DFT results

Within r²SCAN, monoclinic LaSO4Br in No. 12 is found to have an energy above hull of 25 meV/atom, a cohesive energy of 5.11 eV/atom and a density of 4.32 g/cm³.
C11b Pd2Hf was studied in r²SCAN, where its calculated band gap with spin-orbit coupling equals 0.00 eV.
SrPdIn3 in I4mm was studied in r²SCAN, where its interband ε2 (3 eV) equals 11 and its interband ε2 (5 eV) equals 4.4.
LiLa4RhO8 in Cmmm was studied in HSE06, where its calculated band gap equals 1.84 eV.